Simulation summary

amorphous InGaZnO4 (cooled at 270 K/ps), Ga atom (neighbours O at 1.82, 1.82, 1.84 and 1.92 Å; nearest metal In at 3.01 Å; 5.07 Å from the defect) at an O vacancy holding one H (charge 0; as H on metal; the missing O was bonded to 2 In and 2 Zn; nearest metals Zn at 1.9 Å, In at 2.0 Å, In at 2.5 Å, Zn at 2.8 Å and In at 3.5 Å) by HSE06 on r2SCAN geometries (remark: not checked against measurements; a learned potential made the glass; this method's Ga and In couplings were 30 to 70% too small in two measured radicals; the isotropic part lacks core polarization; this form is never the stable one in HSE06) => A_iso(⁶⁹Ga) 25.3 MHz, ⁶⁹Ga hyperfine tensor principal component with the smallest absolute value 23.7 MHz, ⁶⁹Ga HFC tensor principal value of intermediate magnitude 24.2 MHz, principal ⁶⁹Ga hyperfine coupling constant of largest magnitude 27.9 MHz
α-cristobalite SiO2(101) with 4.9 single silanols per nm², N atom (in C7H12HfNO; bonded to 2 C and Hf) of the adsorbed product of the step O-Hf(C5H5)(NMe2)2* + H2O → O-Hf(C5H5)(NMe2)(OH)* + HNMe2 (earlier: HfCp(NMe2)3 binds at O-H and loses NMe2 as HNMe2), coverage 0.61 per nm² by HSE06 ΔSCF on r2SCAN+rVV10 geometries (remark: its lab check passed, but had no case like this; the product may have lower forms) => N 1s XPS binding energy referred to the vacuum level of the surface before adsorption and calibrated to a single measured peak 403.51 eV
the reaction Ru(cyclo[CCHCHCHCH])(C2H5)(CO)2* → Ru(C2H5)(CO)2* + cyclo[CCHCHCHCH]* on Ru(0001) by harmonic transition-state theory on RPBE//rev-vdW-DF2 (remark: a ligand is bound by another atom than usual) => log₁₀ of the forward rate constant kf (s⁻¹) at 200 °C 1.2, log₁₀ of the forward rate constant kf (s⁻¹) at 300 °C 3.3, log₁₀ of the forward rate constant kf (s⁻¹) at 400 °C 4.7